Calculated properties

Compound; Case; Functional; Remark; (+2/+1) charge transition level above the VBM of 4H-SiC [eV]; E_C − ε(+2/+1) of 4H-SiC [eV]; (+2/+1) charge transition level above the a-SiO2 VBM [eV]; (+2/+1) charge transition level below the CBM of amorphous SiO2 [eV]
a Si vacancy near the interface of SiO2 on the polar faces of 4H-SiC (model 3); 3.2 Å into the 4H-SiC from interface 1, the Si face, (0001), of 4H-SiC against SiO2, at a site bonded to 4 C; HSE; "one site in one model; the defect moves or rebonds away from this site; this method missed its lab check"; 1.12; 2.01; 3.60; 3.87